{"formula": "BaPt2Sn2", "sg": "I4/mmm", "xc": "SevenNet-l3i5 (machine-learned potential)", "volume [Å³ per atom]": 26.2}
{"formula": "Cs2PbClI3Br2", "sg": "No. 42", "xc": "r2SCAN meta-GGA", "volume [Å³ per atom]": 42.1}